Simulation summary

When Al3ZnY3Ge2 (P-62m, #189) is calculated with r2SCAN, the mean Bader basin volume (Y) is 16.1 Å³, the mean Bader basin volume (Zn) is 21.9 Å³, the mean Bader basin volume (Al) is 16.5 Å³ and the mean Bader basin volume (Ge) is 30.0 Å³.
When MoAmBa2O6 (C2/m, #12) is calculated with r2SCAN+U, the electrons per atom (filled shells, Ba 5p) is 5.9, the band centre from the Fermi level (filled shells, Ba 5p) is -12.99 eV, the electrons per atom (filled shells, Am 6d) is 1.3, the band centre from the Fermi level (filled shells, Am 6d) is -4.46 eV, the electrons per atom (filled shells, Am 5f) is 6.2 and the band centre from the Fermi level (filled shells, Am 5f) is -1.09 eV.